First-principles data

V_O–2F complex near the a-HfO₂/monolayer MoS₂ interface, 1.1 Å into the amorphous HfO2 from interface 1 / r²SCAN+rVV10 (remark: one site in one model; shallow levels aren't counted) / stable charge across the gap of monolayer MoS2 0.00 e